[rSCAN] BaCu2S2 in I4/mmm, (100) surface, 3.9 Å film (remark: doubtful: it includes the strain energy of another functional's geometry): E_surf = 0.60 J m-2
[PET-OMAD-S (machine-learned potential)] GaBAl6N8 in Cm: heat of formation = -1.25 eV atom⁻¹
[GGA-PBEsol] CdZnSeTe in P3m1, (11-20) surface, 6.4 Å film: calculated E_gap = 1.82 eV
[WC] LuScSbBi in R3m, (11-20) slab, 6.4 Å film: DOS within ~0.2 eV of EF = 0.544 states/eV per atom